{"compound": "near-interface As dangling bond back-bonded to one Al, one Ga and one In in Al2O3/As-terminated In0.5Ga0.5As(001)", "system": "1.0 Å into the In0.5Ga0.5As from interface 2, the lower As-terminated (001) face of In0.5Ga0.5As against Al2O3, total charge 0, reaction: As• + H2 → As-H + H", "method": "r2SCAN+rVV10 + transition-state theory with a kT/h prefactor", "remark": "one path at one site in one model; the released atom ends up bonded, not free; not checked against measurements", "log10 kf (kf in s⁻¹, ZPE-corrected) at 125 °C": 4.1, "log10 kf (kf in s⁻¹, ZPE-corrected) at 400 °C": 7.9}